Calculated properties

## clean Si-Co-Si trilayer-terminated CoSi2(111), C atom (bonded to 3 H and C; one of 2 alike) of intact adsorbed AlMe2(OiPr), at a coverage of 0.91/nm²
RPBE ΔSCF on r2SCAN+rVV10 geometries results
remark: not checked against measurements; at best metastable, as a reacted form is lower
core-level C 1s binding-energy shift (relative to C bonded to 3 H and C in gaseous AlMe2(OiPr), after adding the adsorbate-free surface's work function): -0.50 eV

## α-cristobalite SiO2 (101) with silanol number αOH = 4.9 nm⁻² (single silanols), surface O atom (bonded to Si, and to Hf of the adsorbate; level with the adsorbate-free surface's top heavy atom; one of 2 alike) beside the adsorbed product of the step O-H* + O-Hf(NEtMe)3* → (O)2Hf(NEtMe)2* + HNEtMe (earlier: Hf(NEtMe)4 binds at O-H and loses NEtMe as HNEtMe), at a coverage of 0.61/nm²
r2SCAN+rVV10 results
remark: the product may have lower forms
d(O–Si): 1.61 angstrom
O–Hf bond length to the adsorbate: 1.96 angstrom

## gaseous SiI(NMe2)3, name: tris(dimethylamino)iodosilane
binary-encounter-Bethe (BEB) theory on Hartree-Fock orbitals with an ωB97M-V threshold results
remark: not checked against measurements
10 eV total electron ionisation (EI) cross-section: 1.34 Å²
12 eV total electron ionisation (EI) cross-section: 3.18 Å²
15 eV total electron ionisation (EI) cross-section: 6.21 Å²
20 eV total electron ionisation (EI) cross-section: 12.7 Å²
30 eV total electron ionisation (EI) cross-section: 22.4 Å²
50 eV total electron ionisation (EI) cross-section: 30.1 Å²

## BH2OC(CF3)(CHC(CF3)(O)) adsorbed on Ru(0001)
rev-vdW-DF2 results
longest intra-adsorbate O-C bond length: 1.50 angstrom
longest intra-adsorbate C-C bond length: 1.54 angstrom
longest intra-adsorbate C-F bond length: 1.38 angstrom

## the reaction CH3C(CH3)O* → CH3CCH3* + O* on Al-terminated Al3Ti(110)
harmonic transition-state theory on rev-vdW-DF2 results
remark: this method missed its lab check on barriers
lg(k_fwd/s⁻¹) at 200 °C: 11.5
lg(k_fwd/s⁻¹) at 300 °C: 11.9
lg(k_fwd/s⁻¹) at 400 °C: 12.1
lg(k_rev/s⁻¹) at 300 °C, site-normalised, unit coverages: 1.0
base-10 logarithm of the reactive sticking coefficient at 300 °C: 0.0

## CuAl2 [I4/mcm], free-standing 0.71 nm thick (110) film, 7 atomic layers, both faces Al-terminated and cut 0.77 Å above the next Cu layer
r²SCAN results
remark: this method missed its lab check on elements' work functions
Φ: 4.55 eV

## zinc- and hafnium-codoped wurtzite AlN, with 4.17% and 4.17% of cation sites occupied, respectively, 0 GPa, one Al44Zn2Hf2N48 quasirandom supercell, spatially uniform +P to −P switching through P6_3/mmc
r2SCAN+rVV10 results
remark: this method missed its lab check; real films switch at far lower fields
intrinsic coercive field from the maximum slope of the switching path, forward: 28.0 MV/cm
intrinsic switching field from the maximum slope of the energy path, backward: 27.8 MV/cm

## gas-phase dissociation IrMeF3⁻ → IrMeF2⁻ + F
ωB97M-V//ωB97X-D3(BJ) results
remark: not checked against measurements
ΔE_diss(0 K): 4.31 eV

## clean Cu(111) vs. amorphous HfO2 with 6.7 OH/nm², initial uptake of tetrakis(tert-butoxo)hafnium after the inhibitor butylphosphonic acid (100 Pa; a full layer wherever it stays), p_precursor = 10 Pa
transition-state theory on optB88-vdW//r2SCAN+rVV10 (no better than guessing on published processes) results
remark: r2SCAN+rVV10 missed its lab check on sticking probabilities; first steps on ideal surfaces, not a film's selectivity; one patch of a glass that a learned potential made; this approach missed its lab check on selectivity; uptake on Cu(111) is rough; uptake on HfO2 is rough
lg of the substrate-to-substrate uptake rate ratio, Cu(111) divided by HfO2, T = 150 °C: -21.8
lg of the substrate-to-substrate uptake rate ratio, Cu(111) divided by HfO2, T = 250 °C: -17.4
lg of the substrate-to-substrate uptake rate ratio, Cu(111) divided by HfO2, T = 350 °C: -14.4

## Si(100)(2×1) saturated with one OH/H pair per dimer (all OH on one side of the row), HfCl4 adsorbed, cell footprint 1.18 nm²
r2SCAN+rVV10 results
remark: not checked against measurements
energy of molecular adsorption, with negative values meaning bound: -1.25 eV

## β-Si3N4(0001) terminated with 6.0 NH2/nm² and 6.0 NH/nm², etch step (*N)SiF3 + HF(g) + NH3(g) → *NH + NH3(g) + SiF4(g) (HF breaking the last Si-N back bond, with NH3 as the proton's relay; once the site has reacted with 2 HF; the site also has a dative bond), simulation cell with a 1.50 nm² cross-section parallel to the surface
rev-vdW-DF2//r2SCAN+rVV10 results
remark: not checked against measurements; the reference surface relaxed to a lower form
total binding energy of the two co-adsorbed molecules before reaction (negative if bound): -1.25 eV
reaction energy from the separated reactants to the separated products: -0.59 eV
reaction energy before product desorption, relative to the separated reactants: -1.78 eV
E_des of both gaseous products: 1.19 eV

## bare Rh(111), Al atom (in AlCl2; bonded to 2 Cl, and to 3 Rh of the surface) of reacted AlCl3 (split into AlCl2 (on Rh) and Cl (on Rh)), coverage 1.01 per nm²
PBEsol ΔSCF on r2SCAN+rVV10 geometries results
remark: its lab check passed, but had no case like this; its calibration, in a metal, may not carry over; other products may be lower
Al 2p3/2 core-level binding energy (CLBE, Fermi-level reference, aligned to one measured peak): 73.15 eV